Simulation summary

With PBEsol, we obtain for Hg2SiS4 in I-42m a cell volume per atom of 24.1 Å³/atom. With LDA (VWN), we obtain for CdI2-type VBr2 in P-3m1 (remark: not the ground state) a maximum site-projected spin moment of 2.597 Bohr magnetons. With r2SCAN+SOC, we obtain for the (110) face of Sc-Zr-Cu compound ScZr4Cu in P4/mmm (6.7 Å thick) (remark: doubtful: it includes the strain energy of another functional's geometry) a surface formation energy of 1.58 J/m^2. Calculations on Ag2V3SbS6 in P31m with r2SCAN-L yield an average DOS within approximately ±0.4 eV of the Fermi level of 0.577 states/eV per atom.